Calculated properties

tetragonal Ca2SrBaP2O (space group #107); mBJ; electron effective mass m* 0.36 m0
monoclinic OsV10 (space group #12); r²SCAN; crystallographic density Dx 7.975 g/cm³; average distance from each atom to its closest neighbor 2.540 Å; a-axis lattice constant 12.24 Å; lattice parameter b 4.241 Å; unit cell dimension c 6.459 Å; angle between the a and c axes of the conventional cell 119.7 degrees
orthorhombic FeLaSi2 (space group #63); vdW-DF-C09 (remark: doubtful: it includes the strain energy of another functional's geometry); ΔEf -0.68 eV atom⁻¹
orthorhombic Zn4CdSeTe4 (space group #44); SevenNet-l3i5 (machine-learned potential); volume per atom 29.6 Å3/atom
In5HfN6 (space group C2/m); GGA-PBEsol; N(E) within ~0.4 eV of EF 0.196 states/eV per atom
cubic Mg6GeO8 (space group #225); BLYP (remark: doubtful); harmonic mean of the directional hole effective masses 1.238 m0
orthorhombic NbLi3S2Se2 (space group #35), -1.6% (100) biaxial strain; SOGGA (remark: doubtful); harmonic mean of the directional hole effective masses 1.722 m0
tetragonal Cu5Pd4 (space group #139); EAM (force field); volume per atom 13.3 Å3/atom
tetragonal CuRuCaSi2 (space group #119), -1% (001) biaxial strain; OFR2; volume per atom 16.0 Å3/atom
C6H2I2N2O (space group P212121); TASK; harmonic mean of the directional hole effective masses 2.382 m0
tetragonal Zn4PbTe5 (space group #139); AM05; N(E) within ~0.2 eV of EF 0.374 states/eV per atom
Cd5SSeTe3 (space group R3m); GGA-PBEsol (remark: doubtful: the gap is so narrow that the bands may be crossed or inverted); calculated direct band gap 0.107 eV
orthorhombic Ni3Cu3V2 (space group #47), uniaxially strained by +2.4% along [010]; GGA-PBEsol; volume per atom 11.6 Å3/atom
monoclinic C5H6O2 (space group #14), at a pressure of 3 GPa; HSE06+D3(BJ); calculated bandgap 3.88 eV
Pb3Ge5Se2Te6 (space group Cm); GGA-PBEsol; ΔEf -0.21 eV atom⁻¹
tetragonal CuHfSiAs (space group #129); GGA-PBEsol; ΔEf -0.60 eV atom⁻¹